Calculated properties

An O atom (bonded to 2 Ga and 2 Zn; 2.75 Å from the defect) at an O vacancy holding one H (charge -1; as H on metal; the missing O was bonded to 1 In, 2 Ga and 1 Zn; nearest metals Zn at 2.1 Å, In at 2.2 Å, Ga at 2.2 Å, Ga at 2.8 Å and Zn at 3.1 Å) in amorphous In-Ga-Zn oxide (In:Ga:Zn = 1:4:1) was studied in LAK on r2SCAN geometries (remark: such values missed their lab check; a learned potential made the glass; it may ionize in a larger cell; metals trap two of the electrons, and in HSE06 such forms are almost never as stable as charge +1), where its nuclear quadrupole coupling constant C_Q of ¹⁷O equals 3.79 MHz.
Within LAK on r2SCAN geometries, an O atom (bonded to 4 In; 2.85 Å from the defect) at an O vacancy holding one H (charge -1; as H on metal; the missing O was bonded to 4 In; nearest metals In at 1.9 Å, In at 1.9 Å, In at 2.2 Å, In at 2.7 Å and In at 3.9 Å) in amorphous In-Ga-Zn oxide (In:Ga:Zn = 4:1:1) (remark: such values missed their lab check; a learned potential made the glass; it may ionize in a larger cell; metals trap two of the electrons, and in HSE06 such forms are almost never as stable as charge +1) is found to have a nuclear quadrupole coupling constant C_Q of ¹⁷O of 3.35 MHz.
Within r²SCAN, an O atom (of a hydroxyl; neighbours Ga at 1.88 Å (which has 4 O), In at 2.18 Å (6 O); H at 0.969 Å; 0.97 Å from the defect) at interstitial H (charge +1; as a hydroxyl; nearest metals Ga at 2.4 Å, In at 2.6 Å, Zn at 2.7 Å, Ga at 2.9 Å and Zn at 3.4 Å) in low-density amorphous InGaZnO₄ (5.24 g/cm³) (remark: such values missed their lab check; a learned potential made the glass) is found to have a nuclear quadrupole coupling constant C_Q of ¹⁷O of -6.64 MHz and an EFG tensor asymmetry of 0.84.
An O atom (bonded to 1 Ga and 3 Zn at 1.83 to 2.07 Å) in amorphous Ga-Zn oxide (Ga:Zn = 1:5) (defect-free, quenched sample 3) was studied in r²SCAN (remark: such values missed their lab check; a learned potential made the glass), where its nuclear quadrupole coupling constant C_Q of ¹⁷O equals -2.74 MHz and its EFG tensor asymmetry equals 0.43.
An O atom (bonded to 1 In, 1 Ga and 2 Zn; 2.92 Å from the defect) at interstitial H (charge -1; as H on metal; nearest metals Zn at 1.7 Å, Zn at 1.8 Å, Ga at 3.1 Å, Zn at 3.1 Å and Ga at 3.2 Å) in amorphous InGaZnO_x (In/Ga/Zn molar ratio 3/2/1) was studied in LAK on r2SCAN geometries (remark: such values missed their lab check; a learned potential made the glass; usually not the lowest form at this charge), where its nuclear quadrupole coupling constant C_Q of ¹⁷O equals 1.54 MHz.
An O atom (bonded to 3 Ga at 1.84 to 1.99 Å) (the higher in coupling of 2 such) in amorphous Ga-Zn-O with Ga:Zn = 5:1 (non-defective cell, melt-quench realization 5) was studied in r²SCAN (remark: such values missed their lab check; a learned potential made the glass; the sign means little, as η is near 1), where its nuclear quadrupole coupling constant C_Q of ¹⁷O equals 4.22 MHz and its EFG tensor asymmetry equals 0.94.
An O atom (bonded to 3 In and 1 Zn; 2.47 Å from the defect) at an O vacancy holding one H (charge -1; as H on metal; the missing O was bonded to 1 In and 2 Zn; nearest metals Zn at 1.7 Å, In at 1.9 Å, Zn at 2.0 Å, Zn at 3.1 Å and Zn at 3.4 Å) in amorphous In-Zn-O with In:Zn = 1:1 was studied in r²SCAN (remark: such values missed their lab check; a learned potential made the glass; it may ionize in a larger cell; metals trap two of the electrons, and in HSE06 such forms are almost never as stable as charge +1), where its nuclear quadrupole coupling constant C_Q of ¹⁷O equals -3.92 MHz and its EFG tensor asymmetry equals 0.71.
Within r²SCAN, an O atom (bonded to 2 Ga and 2 Zn at 1.88 to 2.11 Å) in amorphous InGaZnO_x (In/Ga/Zn molar ratio 1/3/6) (non-defective cell, melt-quench realization 8) (remark: such values missed their lab check; a learned potential made the glass) is found to have a nuclear quadrupole coupling constant C_Q of ¹⁷O of 1.46 MHz and an EFG tensor asymmetry of 0.49.
Within r²SCAN, an O atom (neighbours Ga at 1.84 Å (which has 4 O), Zn at 1.87 Å (3 O), Zn at 1.91 Å (4 O); 3.33 Å from the defect) at an O vacancy (charge 0; the missing O was bonded to 2 In and 1 Zn; nearest metals In at 1.9 Å, Zn at 2.3 Å, Zn at 2.6 Å, In at 2.7 Å and Zn at 3.2 Å) in amorphous InGaZnO_x (In/Ga/Zn molar ratio 2/1/2) (remark: such values missed their lab check; a learned potential made the glass; it may ionize in a larger cell) is found to have a nuclear quadrupole coupling constant C_Q of ¹⁷O of 4.61 MHz and an EFG tensor asymmetry of 0.47.
Within r²SCAN, an O atom (bonded to 2 In, 1 Ga and 1 Zn; 2.99 Å from the defect) at an O vacancy holding two H (charge 0; as two H on metals; the missing O was bonded to 2 Ga and 1 Zn; nearest metals Zn at 1.7 Å, Ga at 1.9 Å, Ga at 2.1 Å, Ga at 3.1 Å and Zn at 3.3 Å) in amorphous InGaZnO_x (In/Ga/Zn molar ratio 1/2/1) (remark: such values missed their lab check; a learned potential made the glass) is found to have a nuclear quadrupole coupling constant C_Q of ¹⁷O of 1.40 MHz and an EFG tensor asymmetry of 0.71.
An O atom (neighbours Ga at 1.81 Å (which has 4 O), In at 2.14 Å (5 O), In at 2.17 Å (4 O); 3.38 Å from the defect) at an O vacancy (charge 0; the missing O was bonded to 3 In; nearest metals In at 1.8 Å, In at 2.0 Å, In at 2.5 Å, Zn at 3.4 Å and Ga at 3.5 Å) in amorphous InGaZnO_x (In/Ga/Zn molar ratio 2/3/1) was studied in LAK on r2SCAN geometries (remark: such values missed their lab check; a learned potential made the glass), where its nuclear quadrupole coupling constant C_Q of ¹⁷O equals 3.91 MHz and its EFG tensor asymmetry equals 0.47.
An O atom (bonded to 1 In and 2 Ga; 1.59 Å from the defect) at interstitial H (charge +1; as a hydroxyl; nearest metals Ga at 2.4 Å, In at 2.6 Å, In at 2.6 Å, In at 2.7 Å and In at 2.9 Å) in amorphous In-Ga oxide (In:Ga = 1:1) was studied in LAK on r2SCAN geometries (remark: such values missed their lab check; a learned potential made the glass), where its nuclear quadrupole coupling constant C_Q of ¹⁷O equals 2.92 MHz.